r2SCAN gives tantalum(III) nitride [P-62m] (ε-phase, shear on the (01-10) plane in the [2-1-10] direction, all other stresses relaxed) a shortest Ta-N distance (among the unstrained crystal's neighbours, at the highest stress) of 2.01 Å and a longest Ta-N distance (among the unstrained crystal's neighbours, at the highest stress) of 2.28 Å.